Ba₂PtBi₃ intermetallic [#69] was studied in r2SCAN+rVV10, where its nearest-neighbour Pt–Bi distance equals 2.68 angstrom, its nearest-neighbour Ba–Pt distance equals 3.38 angstrom and its nearest-neighbour Ba–Bi distance equals 3.53 angstrom.